WSrO4, thin (010)-oriented layer, about 12 Å thick (on the ordered crystal's own axes) | WC | electron affinity (EA): 2.88 eV
UAsSb (space group No. 129) | r2SCAN-L | density of states within about 0.4 eV of the Fermi energy: 1.114 states/eV per atom | largest atomic spin magnetic moment: 2.002 μB
PtGaAl4 (space group Fddd) | HISS (remark: doubtful) | density of states within about 0.4 eV of the Fermi energy: 0.207 states/eV per atom
KMgTlSiTe4 (space group I222), Br substituting for Te, 1 in 16 | vdW-DF-C09 (remark: doubtful: it includes the strain energy of another functional's geometry) | energy of substitution: -0.40 eV